[r²SCAN, for its lowest face] Ti4C3N (#221): surface energy = 1.67 J/m², work function = 3.87 eV
[r²SCAN+rVV10, for its lowest face] YFeSi (#129): surface energy = 0.99 J/m², work function = 2.95 eV